| Crystal | Symmetry | Theory | Result |
|---|---|---|---|
| YZn8 | I4/mmm | DFT-r2SCAN | nearest neighbours (Zn–Zn) 2.57 Å; nearest neighbours (Y–Zn) 2.92 Å |
| intermetallic InGaSn<sub>3</sub> | P2<sub>1</sub>/m | DFT-r2SCAN | nearest neighbours (Ga–Sn) 2.88 Å; nearest neighbours (Sn–Sn) 3.07 Å; nearest neighbours (In–Sn) 3.16 Å |
| intermetallic ScZrIrZn | F-43m | DFT-r2SCAN | nearest neighbours (Sc–Ir) 2.85 Å; nearest neighbours (Sc–Zn) 2.85 Å; nearest neighbours (Zr–Ir) 2.85 Å |
| C<sub>7</sub>H<sub>12</sub>N<sub>2</sub>O<sub>2</sub> | P-1 | r2SCAN+rVV10 | nearest neighbours (H–N) 1.03 Å; nearest neighbours (C–H) 1.09 Å; nearest neighbours (C–O) 1.24 Å; nearest neighbours (C–N) 1.33 Å |
| intermetallic NbVW<sub>2</sub> | Immm | DFT-r2SCAN | nearest neighbours (V–W) 2.69 Å; nearest neighbours (Nb–V) 2.74 Å |
| C8H12N2O2 | P21/c | r2SCAN+rVV10 | nearest neighbours (C–H) 1.09 Å; nearest neighbours (O–N) 1.29 Å; nearest neighbours (C–N) 1.37 Å |
| CeRb3F7 | Cm | DFT-r2SCAN | nearest neighbours (Ce–F) 2.22 Å; nearest neighbours (Rb–F) 2.74 Å |
| ruthenium vanadium silicide Ru<sub>2</sub>VSi | Fm-3m | DFT-r2SCAN | nearest neighbours (Ru–Si) 2.55 Å; nearest neighbours (Ru–V) 2.55 Å |
| FeAl<sub>2</sub>Se<sub>3</sub>S | P1 | DFT-r2SCAN | nearest neighbours (Al–S) 2.27 Å; nearest neighbours (Fe–S) 2.35 Å; nearest neighbours (Al–Se) 2.39 Å |
| Co2TiHfSb2 | No. 6 | DFT-r2SCAN | nearest neighbours (Co–Sb) 2.50 Å; nearest neighbours (Ti–Co) 2.51 Å; nearest neighbours (Hf–Co) 2.59 Å |
| ScRhPt2 | P4/mmm | DFT-r2SCAN | nearest neighbours (Pt–Pt) 2.78 Å; nearest neighbours (Sc–Rh) 2.78 Å |
| sodium thallium zinc bromide NaTlZn<sub>2</sub>Br<sub>6</sub> | C2/c | r2SCAN+rVV10 | nearest neighbours (Zn–Br) 2.35 Å; nearest neighbours (Na–Br) 2.85 Å; nearest neighbours (Tl–Br) 3.21 Å |